First-principles data

| Crystal | System | Functional | Remark | Result |
|---|---|---|---|---|
| gas-phase reaction Si2Cl6 → SiCl4 + SiCl2 | - | optB88-vdW//PBE0-D3(BJ) | the same calculation in ωB97M-V missed its lab check on main-group barriers | enthalpy barrier at 298 K for one step 172.7 kJ/mol |
| gas-phase reaction Al(CH3)3 + SiH(NH2)3 → AlH(CH3)2 + Si(CH3)(NH2)3 | second reactant: a molecular model of a hydride on nitride; surface modeled: silicon nitride | CCSD(T)//ωB97X-D3(BJ) | not checked against measurements; another of the model's groups binds in the highest saddle, which may lie too low | ΔH‡(298 K) relative to separated reactants on the singlet surface 40.3 kJ/mol |
| gas-phase reaction InH3 + HF → InH2F + H2 | - | ωB97M(2)//PBE0-D3(BJ) | not checked against measurements; the barrier from the reactants' complex may be much higher | enthalpy of activation at 298 K (one step, relative to separated reactants) 13.1 kJ/mol |
| gas-phase reaction In(iPr-fmd)3 + NH3 → In(NH2)(iPr-fmd)2 + HiPr-fmd | iPr-fmd: N,N'-diisopropylformamidinato | r2SCAN-D4//PBE0-D3(BJ) | not checked against measurements; the saddle lies below the separated products; the barrier from the reactants' complex may be much higher | enthalpy of activation at 298 K (one step, relative to separated reactants) -12.3 kJ/mol |
| gas-phase reaction ZnCl(NHiPr) → ZnCl(NH2) + propene | - | CCSD(T)//PBE0-D3(BJ) | not checked against measurements | one-step enthalpic barrier at 298 K 273.4 kJ/mol |
| vapor-phase abstraction reaction of SiHCl3 with oxygen atoms producing SiCl3 and OH | - | r2SCAN-D4//ωB97X-D3(BJ) | the same calculation in ωB97M-V missed its lab check on activation energies | Δ‡H at 298 K (triplet PES, referenced to separated reactants) -27.3 kJ/mol |